the gas-phase ion-pair formation e⁻ + La(SiMe3)Cl2 → LaCl2⁻ + SiMe3⁺ + e⁻ / B2GP-PLYP-D3(BJ)//ωB97X-D3(BJ) (remark: not checked against measurements) / 0 K thermochemical threshold energy 7.27 eV